Computed values

Task: estimate the r²SCAN+rVV10 result for the reaction Si2Cl6(g) → SiCl3* + SiCl3* (dissociative adsorption; the two halves go to the two atoms of one dimer) at whichever two nearby dimer atoms give the lowest path (bare Si and bare Si) on clean Si(001)-2×1 (2.36 nm² cell).
Answer: d(Si–Si) in the product, shorter of two new bonds 2.33 Å and final-state Si–Si bond length for the longer of the two newly formed bonds 2.34 Å